## tetragonal Zn2Pd2Mg (P4/mbm, No. 127)
DFT-r2SCAN results
nearest neighbours (Pd–Zn): 2.55 Å
nearest neighbours (Mg–Pd): 2.78 Å

## tetragonal gold monochloride (AuCl) (I41/amd, No. 141)
r²SCAN+rVV10 results
distance to the next valence band: 0.58 eV

## orthorhombic HfNiTe2 (Cmce, No. 64)
r²SCAN+rVV10 results
states at Fermi level with spin-orbit coupling: 0.15 per eV per atom

## alpha-aluminum trifluoride (R-3c, No. 167)
DFT-r2SCAN results
electron effective mass: 0.55 electron masses

## monoclinic In2RhBa2 (C2/m, No. 12)
DFT-r2SCAN results
nearest neighbours (Rh–In): 2.74 Å
nearest neighbours (Ba–Rh): 3.32 Å

## monoclinic CoZnSr3O6 (C2/c, No. 15)
r²SCAN+U shifted to the HSE06 gap results
refractive index at 589 nm (at 26° from c): 2.17
refractive index at 589 nm (along b): 2.20
refractive index at 589 nm (at 30° from a): 2.31

## C18H13Br (P-1)
r²SCAN+rVV10 results
electron mass (at 9° from c): 1.1 m_e
electron mass (at 20° from a): 5.9 m_e
electron mass (at 7° from the normal to the ac plane): 16 m_e

## triclinic C26H24Cl6N2O2Pt (P-1, No. 2)
r²SCAN+rVV10 results
cohesive energy with spin-orbit coupling: 4.91 eV/atom

## monoclinic CoRbCsI4 (P21/m, No. 11)
r²SCAN+U+rVV10 results
quadrupole coupling size (Rb): 6.52 MHz
highest NQR line (Rb): 3.74 MHz
field gradient Vzz (Co): -0.61 ×10²¹ V/m²
field gradient's asymmetry (Co): 0.26
quadrupole coupling size (Co): 6.22 MHz
highest NQR line (Co): 1.32 MHz

## Y12Ni5Bi (Immm)
DFT-r2SCAN results
plasma frequency: 1.61 eV
rms Fermi velocity: 1.69 ×10⁵ m/s
resistivity times mean free path: 35.8 ×10⁻¹⁶ Ω m²
lowest plasma frequency: 1.47 eV
highest plasma frequency: 1.74 eV
resistivity times mean free path along best axis: 31.0 ×10⁻¹⁶ Ω m²

## orthorhombic AlPd2 (Pnma, No. 62)
DFT-r2SCAN results
colour CIELAB (L*): 82
colour CIELAB (a*): 0.00
colour CIELAB (b*): 9
colour CIELAB (C*): 9

## tetragonal RhFeTeO6 (P42nm, No. 102)
r²SCAN+U results
electrons per atom (filled shells, Te 5p): 1.3
band centre from the valence band top (filled shells, Te 5p): -7.06 eV
electrons per atom (filled shells, O 2p): 5.0
band centre from the valence band top (filled shells, O 2p): -4.28 eV